Simulation summary

formula & space group & system & functional & remark & min. optical phonon freq. at Γ (imag. as negative) [cm⁻¹] \\
\hline
PtNi2Sn4 & R-3m & - & SevenNet-l3i5 (machine-learned potential) & - & 53.47 \\
Mg2Si & Fm-3m & +1.6% uniaxial strain along [111] & DFT-PBEsol & - & 255.0 \\
triclinic C6H4ClNO2 & P1 & under 6 GPa pressure & PET-OMat-S+D3(BJ) (machine-learned potential) & - & 101.7 \\
monoclinic CrN6Nb5 & C2/m & - & SevenNet-0 (machine-learned potential) & not the ground state & -119.0 \\
monoclinic Ga2SSeTe & Cm & - & SevenNet-l3i5 (machine-learned potential) & - & 45.81 \\
tetragonal AuCu2In2NiTi2 & P-4m2 & - & hybrid DFT (HSE06) & - & 40.61 \\
Re2GaC & P-6m2 & - & PET-OMAD-S (machine-learned potential) & - & 100.2 \\
hexagonal IrMnP & P-62m & - & SevenNet-l3i5 (machine-learned potential) & - & -119.8 \\